[HSE06 hybrid DFT] OSbYZn in P4/nmm (remark: doubtful: it includes the strain energy of another functional's geometry): formation energy = -1.84 eV/atom
[HSE06 hybrid DFT] Al2Mo in Pmmn, on the lattice of TiAl2: calculated band gap = 0.00 eV [lab value: unstrained Al2Mo (phase not stated): band gap = 0 eV (metallic, no gap)]